Li2MnCl4 (I-4), spins parallel
functional: hybrid DFT (HSE06)
computed band-gap energy: 5.84 eV

Cu (Fm-3m, #225), -1.5% uniaxial strain parallel to [001]
functional: DFT (r2SCAN)
N(E) within ~0.2 eV of EF: 0.282 states/eV per atom
mean magnitude of the group velocity on the Fermi surface: 11.51 10⁵ m/s
energy difference ΔE with respect to the unstrained lattice: 0.807 meV per atom
uniaxial stress (tension positive): -1.213 GPa

In3Al2As2Sb3 (Cm, #8), (001) in-plane biaxial strain of -2%
functional: hybrid DFT (HSE06)
lattice parameter a: 14.26 Å
cell length b: 4.297 Å
lattice constant c: 10.80 Å
ρ: 5.203 g/cc
⟨dNN⟩: 2.586 Å
minimum distance from As to its nearest neighbors: 2.455 Å

Sr2Pb4I11Br (Pm)
functional: DFT-LDA
remark: doubtful: it includes the strain energy of another functional's geometry
formation energy: -1.31 eV/atom